Simulation summary

MgNiO2 (space group I41/amd) by r²SCAN+U and HSE06 → highest polar longitudinal frequency 666 cm-1
cubic Ba₂InOsO₆ (space group Fm3̄m) by DFT-r2SCAN → rms displacement along one axis at 0 K (Ba) 0.035 Å, rms displacement along one axis at 0 K (In) 0.030 Å, rms displacement along one axis at 0 K (Os) 0.024 Å, rms displacement along one axis at 0 K (O) 0.061 Å
monoclinic Ca₈Bi₃Sb₃ (space group C2), at 600 K by r²SCAN+rVV10 → median free path (heat carriers) 10 nm, median speed (heat carriers) 1.8 km/s, median lifetime (heat carriers) 4.5 ps
orthorhombic Gd₂IrO₆ (space group P2₁2₁2₁) by DFT-r2SCAN → mean on site force constant (Gd) 191 N/m, mean on site force constant (Ir) 741 N/m, mean on site force constant (O) 199 N/m